{"formula": "tetragonal TbCu2Ge2", "sg": "No. 139", "xc": "r2SCAN", "optical absorption per unit volume of a small spherical particle in water between 400 and 700 nm [μm²/μm³]": 16, "optical absorption per unit volume of a small spherical particle in water between 700 and 1350 nm [μm²/μm³]": 5.6}
{"formula": "tetragonal Mg2In8Al", "sg": "No. 123", "xc": "r2SCAN", "In 5s projected DOS at the Fermi level (states/eV per In atom)": 0.14, "In 5p projected DOS at the Fermi level (states/eV per In atom)": 0.31, "Al 3p projected DOS at the Fermi level (states/eV per Al atom)": 0.22}
{"formula": "In3VF6", "sg": "Pnnm", "xc": "HSE06", "calculated bandgap energy [eV]": 2.07}
{"formula": "NaGdTeS", "sg": "R3m", "xc": "r2SCAN+rVV10", "enthalpy of formation [eV/atom]": -1.79}
{"formula": "Pt7SnGe2", "sg": "I4/mmm", "xc": "r2SCAN", "enthalpy of formation [eV/atom]": -0.41}
{"formula": "hexagonal Ti2PtAgAl2", "sg": "No. 187", "xc": "r2SCAN", "first-neighbor distance r(Ag–Al) [Å]": 2.55, "first-neighbor distance r(Pt–Al) [Å]": 2.55, "nearest-neighbour spacing d(Ti–Ti) [Å]": 2.73}
{"formula": "orthorhombic Ca2MnAs2", "sg": "No. 72", "xc": "r2SCAN", "Mn quadrupolar coupling constant CQ (absolute value) [MHz]": 12.0, "highest Mn NQR frequency [MHz]": 3.39, "Vzz(As) [×10²¹ V/m²]": -2.26, "ηQ(As)": 0.47, "As quadrupolar coupling constant CQ (absolute value) [MHz]": 17.0, "highest As NQR frequency [MHz]": 8.80}
{"formula": "tetragonal VCuZnAl", "sg": "No. 99", "xc": "r2SCAN", "ε1 at 633 nm": 0.70, "ε2 at 633 nm": 27}